Calculated properties

Within PBEsol, Y2Pt4PbGa (P-31m) is found to have a N(E) within ~0.4 eV of E_F of 0.474 states/eV per atom and an energy relative to the P3̄m1 ordering of -20.41 meV/atom.
NbO₁₂P₆ (R3̄, rhombohedral) was studied in LDA, where its N(E) within ~0.4 eV of E_F equals 0.273 states/eV per atom.
Al₆Co₂NiRh₂Ru (Pmm2, orthorhombic) was studied in HSE06, where its N(E) within ~0.4 eV of E_F equals 0.187 states/eV per atom.
Nb4S6TeSe (Pm) was studied in LDA, where its N(E) within ~0.4 eV of E_F equals 0.714 states/eV per atom.